DFT results

## Pd6Au2BP (R-3)
r²SCAN results
mean Bader basin volume (Pd): 15.6 Å³
mean Bader basin volume (Au): 19.3 Å³
mean Bader basin volume (B): 6.1 Å³
mean Bader basin volume (P): 12.8 Å³